Janus monolayer NbOClBr of NbOI2 type with Cl on top and Br on the bottom, relaxed from a polar initial structure
functional: r2SCAN+rVV10
remark: not checked against measurements
distance between the top and bottom atomic planes: 4.05 Å
in-plane polarization P_2D: 137 pC/m
electric potential of the vacuum above relative to the vacuum below: -0.440 V
effective charge per metal atom averaged over the polar displacement: 9.8 e